Formula, Space group, Method, Static refractive index n(0), Optical dielectric constant, n(589 nm), Optical birefringence (λ → ∞), Birefringence at a wavelength of 589 nm, Abbe value
YKI₄, C2/m, r2SCAN+rVV10 shifted to the HSE06 gap, 1.94, 3.78, 2.02, 0.065, 0.083, 17
HfBe₂Ba₂O₆, R-3m, r2SCAN shifted to the HSE06 gap, 1.89, 3.56, 1.91, 0.001, 0.001, 49